HgBi2F8 (C2/m) | PBEsol | m_e* 1.66 m_0
Cd4MgTe5 (R3m) | TASK | m_e* 0.15 m_0
Al7InO12 (Pm) | PBEsol | m_e* 0.41 m_0
Ba2HfZrN4 (I-4) | PBEsol | m_e* 0.37 m_0
ZrSn2SiO8 (Cmm2) | MS0 | m_e* 0.35 m_0
KScSSe (P3m1) | PBEsol (remark: doubtful) | m_e* 1.04 m_0
SnPtO4 (I41md) | r²SCAN | m_e* 0.46 m_0
NaSbTe2 (P4mm) | HSE06 | m_e* 0.08 m_0
BaSr2CaO4 (P4/mmm) | r²SCAN | m_e* 0.54 m_0
Cs2Rb2AuI2Cl (P2/m) | MGGAC (remark: doubtful) | m_e* 1.15 m_0
Ca3Zn3BiP2H3 (R3) | r²SCAN | m_e* 0.43 m_0
Li3BiS4 (I-42m) | HSE06 | m_e* 0.76 m_0
MgCd2SeTe2 (Cm) | PBEsol | m_e* 0.10 m_0
Rb6OTe2 (P-3m1) | AK13 (remark: doubtful) | m_e* 0.45 m_0
Mg6SnO8 (Fm-3m) | PBEsol+D3(BJ) | m_e* 0.34 m_0
Sn2PtS3Se3 (Cm) | r²SCAN | m_e* 0.78 m_0